First-principles data

## Ag (Fm-3m), jump of one solute Ga atom into a neighboring Ag vacancy, 2.9 Å jump with fractional vector 0, 0.5, 0.5
RPBE + a wind-force scattering model results
remark: the same calculation in r2SCAN missed its lab check
electromigration wind-force coefficient K, Z*_wind × ρ, with j parallel to the jump vector (negative = force in the direction of electron flow): -373 μΩ·cm

## Al (Fm-3m), jump of one solute Ti atom into a neighboring Al vacancy, 2.83 Å jump with fractional vector 0, 0.5, 0.5
PBEsol + a wind-force scattering model results
remark: the same calculation in r2SCAN missed its lab check
electromigration wind-force coefficient K, Z*_wind × ρ, with j parallel to the jump vector (negative = force in the direction of electron flow): -730 μΩ·cm

## intermetallic Ru₂Al₃ (#139), jump of one matrix ruthenium atom into an adjacent vacant ruthenium site, migration path of 3.02 Å, initial-to-final site vector (0, 0, -0.21) in crystal coordinates
r2SCAN + a wind-force scattering model results
remark: this method missed its lab check; its sign is often wrong in transition metals
electromigration wind-force coefficient K, Z*_wind × ρ, with j parallel to the jump vector (negative = force in the direction of electron flow): -370 μΩ·cm

## Ru (P63/mmc), jump of one solute Cu atom into a neighboring Ru vacancy, 2.64 Å jump with fractional vector 0.33, 0.67, 0.5
r2SCAN + a wind-force scattering model results
remark: this method missed its lab check; the calculated sign isn't robust; its sign is often wrong in transition metals
electromigration wind-force coefficient K, Z*_wind × ρ, with j parallel to the jump vector (negative = force in the direction of electron flow): 19 μΩ·cm
product of resistivity and wind effective charge number, K, current along the c axis (negative if the atom is pushed with the electrons): 16 μΩ·cm
electron wind force coefficient K, ρZ*_wind, for I ⊥ c axis (negative if the atom is driven along the electron flow): 24 μΩ·cm

## zirconium silicide (ZrSi₂) (#63), jump of one matrix zirconium atom into an adjacent vacant zirconium site, migration path of 3.67 Å, initial-to-final site vector (0, 0, -1) in crystal coordinates
r2SCAN + a wind-force scattering model results
remark: this method missed its lab check; its sign is often wrong in transition metals
electromigration wind-force coefficient K, Z*_wind × ρ, with j parallel to the jump vector (negative = force in the direction of electron flow): -271 μΩ·cm

## Re2Al (I4/mmm), jump of one host Re atom into a neighboring Re vacancy, 2.62 Å jump with fractional vector -0.5, 0.5, -0.16
RPBE + a wind-force scattering model results
remark: the same calculation in r2SCAN missed its lab check; not relaxed in its magnetic state; its sign is often wrong in transition metals
electromigration wind-force coefficient K, Z*_wind × ρ, with j parallel to the jump vector (negative = force in the direction of electron flow): -288 μΩ·cm

## Mo (#229), Ge solute–vacancy exchange jump into a neighboring Mo site, migration path of 2.73 Å, initial-to-final site vector (0.5, 0.5, 0.5) in crystal coordinates
RPBE + a wind-force scattering model results
remark: the same calculation in r2SCAN missed its lab check; its sign is often wrong in transition metals
electromigration wind-force coefficient K, Z*_wind × ρ, with j parallel to the jump vector (negative = force in the direction of electron flow): 63 μΩ·cm

## W (Im-3m), jump of one solute Ru atom into a neighboring W vacancy, 2.74 Å jump with fractional vector 0.5, 0.5, 0.5
PBEsol + a wind-force scattering model results
remark: the same calculation in r2SCAN missed its lab check; its sign is often wrong in transition metals
electromigration wind-force coefficient K, Z*_wind × ρ, with j parallel to the jump vector (negative = force in the direction of electron flow): -288 μΩ·cm

## intermetallic Al₆Re (#63), jump of one matrix aluminum atom into an adjacent vacant aluminum site, Al(8g) → equivalent site, jump length 2.74 Å, fractional displacement (-0.36, 0, 0)
r2SCAN + a wind-force scattering model results
remark: this method missed its lab check; its sign is often wrong in transition metals
electromigration wind-force coefficient K, Z*_wind × ρ, with j parallel to the jump vector (negative = force in the direction of electron flow): 113 μΩ·cm

## intermetallic Al₂Ca (#227), jump of one matrix calcium atom into an adjacent vacant calcium site, migration path of 3.46 Å, initial-to-final site vector (0.25, 0.25, 0.25) in crystal coordinates
r2SCAN + a wind-force scattering model results
remark: this method missed its lab check
electromigration wind-force coefficient K, Z*_wind × ρ, with j parallel to the jump vector (negative = force in the direction of electron flow): -40 μΩ·cm

## intermetallic Os₂Al₃ (#139), jump of one matrix osmium atom into an adjacent vacant osmium site, migration path of 3.11 Å, initial-to-final site vector (0, -1, 0) in crystal coordinates
r2SCAN + a wind-force scattering model results
remark: this method missed its lab check; its sign is often wrong in transition metals
electromigration wind-force coefficient K, Z*_wind × ρ, with j parallel to the jump vector (negative = force in the direction of electron flow): -518 μΩ·cm

## Ta (Im-3m), jump of one solute Pd atom into a neighboring Ta vacancy, 2.86 Å jump with fractional vector 0.5, 0.5, 0.5
LAK + a wind-force scattering model results
remark: the same calculation in r2SCAN missed its lab check; its sign is often wrong in transition metals
electromigration wind-force coefficient K, Z*_wind × ρ, with j parallel to the jump vector (negative = force in the direction of electron flow): 21 μΩ·cm

## intermetallic Al₅Mo (#167), jump of one matrix aluminum atom into an adjacent vacant aluminum site, start site Al 12c, end site Al 18e, hop length 2.76 Å, fractional (Δx, Δy, Δz) = (0.32, 0.33, -0.09)
RPBE + a wind-force scattering model results
remark: the same calculation in r2SCAN missed its lab check; the calculated sign isn't robust; its sign is often wrong in transition metals
electromigration wind-force coefficient K, Z*_wind × ρ, with j parallel to the jump vector (negative = force in the direction of electron flow): -4 μΩ·cm

## yttrium silicide (YSi) (#63), jump of one matrix yttrium atom into an adjacent vacant yttrium site, migration path of 3.54 Å, initial-to-final site vector (0, 0.28, -0.5) in crystal coordinates
PBEsol + a wind-force scattering model results
remark: the same calculation in r2SCAN missed its lab check; its sign is often wrong in transition metals
electromigration wind-force coefficient K, Z*_wind × ρ, with j parallel to the jump vector (negative = force in the direction of electron flow): -108 μΩ·cm

## calcium silicide (CaSi₂) (#166), jump of one matrix calcium atom into an adjacent vacant calcium site, migration path of 3.87 Å, initial-to-final site vector (0, 1, 0) in crystal coordinates
RPBE + a wind-force scattering model results
remark: the same calculation in r2SCAN missed its lab check; the scattering model may not suit this case; may be far off, as the crystal has few carriers
electromigration wind-force coefficient K, Z*_wind × ρ, with j parallel to the jump vector (negative = force in the direction of electron flow): 46 μΩ·cm

## molybdenum silicide (Mo₅Si₃) (#140), jump of one matrix silicon atom into an adjacent vacant silicon site, jump from Si Wyckoff position 4a to a symmetry-equivalent site, length 2.45 Å, fractional displacement (0, 0, -0.5)
RPBE + a wind-force scattering model results
remark: the same calculation in r2SCAN missed its lab check; the calculated sign isn't robust; its sign is often wrong in transition metals
electromigration wind-force coefficient K, Z*_wind × ρ, with j parallel to the jump vector (negative = force in the direction of electron flow): 3 μΩ·cm

## intermetallic Al₃Ti (#139), jump of one matrix titanium atom into an adjacent vacant titanium site, tetragonal D0_22 cell, hop length 3.83 Å, hop vector (0, -1, 0) in units of the lattice vectors a, b, c
RPBE + a wind-force scattering model results
remark: the same calculation in r2SCAN missed its lab check; another atom leaves its site on the way; its sign is often wrong in transition metals
electromigration wind-force coefficient K, Z*_wind × ρ, with j parallel to the jump vector (negative = force in the direction of electron flow): -691 μΩ·cm

## Cu (#225), Ru solute–vacancy exchange jump into a neighboring Cu site, migration path of 2.53 Å, initial-to-final site vector (0, 0.5, 0.5) in crystal coordinates
r2SCAN + a wind-force scattering model results
remark: this method missed its lab check; not relaxed in its magnetic state
electromigration wind-force coefficient K, Z*_wind × ρ, with j parallel to the jump vector (negative = force in the direction of electron flow): -610 μΩ·cm

## AuAl (P21/m), jump of one host Al atom into a neighboring Al vacancy, 3.43 Å jump with fractional vector 0, -1, 0, from the 2e Al site whose nearest neighbor is Au at 2.59 Å to an equivalent one, cell with β = 92°
RPBE + a wind-force scattering model results
remark: the same calculation in r2SCAN missed its lab check
electromigration wind-force coefficient K, Z*_wind × ρ, with j parallel to the jump vector (negative = force in the direction of electron flow): -67 μΩ·cm

## Rh2Si (Pnma), jump of one host Rh atom into a neighboring Rh vacancy, 2.8 Å jump with fractional vector -0.37, 0, 0.27, from the 4c Rh site whose nearest neighbor is Si at 2.47 Å to the 4c Rh site whose nearest neighbor is Si at 2.39 Å
LAK + a wind-force scattering model results
remark: the same calculation in r2SCAN missed its lab check; its sign is often wrong in transition metals
electromigration wind-force coefficient K, Z*_wind × ρ, with j parallel to the jump vector (negative = force in the direction of electron flow): -133 μΩ·cm

## RhSi (Pnma), jump of one host Rh atom into a neighboring Rh vacancy, 2.84 Å jump with fractional vector -0.5, 0, -0.1
RPBE + a wind-force scattering model results
remark: the same calculation in r2SCAN missed its lab check; may be far off, as the crystal has few carriers; the calculated sign isn't robust; its sign is often wrong in transition metals
electromigration wind-force coefficient K, Z*_wind × ρ, with j parallel to the jump vector (negative = force in the direction of electron flow): 19 μΩ·cm

## lanthanum silicide (LaSi₂) (#141), jump of one matrix lanthanum atom into an adjacent vacant lanthanum site, migration path of 4.07 Å, initial-to-final site vector (0, -0.5, 0.25) in crystal coordinates
r2SCAN + a wind-force scattering model results
remark: this method missed its lab check; its sign is often wrong in transition metals
electromigration wind-force coefficient K, Z*_wind × ρ, with j parallel to the jump vector (negative = force in the direction of electron flow): -122 μΩ·cm
product of resistivity and wind effective charge number, K, current along the c axis (negative if the atom is pushed with the electrons): -71 μΩ·cm
electron wind force coefficient K, ρZ*_wind, for I ⊥ c axis (negative if the atom is driven along the electron flow): -250 μΩ·cm

## tantalum silicide (Ta₂Si) (#140), jump of one matrix tantalum atom into an adjacent vacant tantalum site, migration path of 2.94 Å, initial-to-final site vector (-0.17, 0.17, 0.5) in crystal coordinates
PBEsol + a wind-force scattering model results
remark: the same calculation in r2SCAN missed its lab check; the calculated sign isn't robust; its sign is often wrong in transition metals
electromigration wind-force coefficient K, Z*_wind × ρ, with j parallel to the jump vector (negative = force in the direction of electron flow): 21 μΩ·cm

## intermetallic Cu₂Al₃ (#164), jump of one matrix copper atom into an adjacent vacant copper site, migration path of 4.14 Å, initial-to-final site vector (0.33, 0.67, -0.68) in crystal coordinates
RPBE + a wind-force scattering model results
remark: the same calculation in r2SCAN missed its lab check; the jump passes through an intermediate minimum
electromigration wind-force coefficient K, Z*_wind × ρ, with j parallel to the jump vector (negative = force in the direction of electron flow): -84 μΩ·cm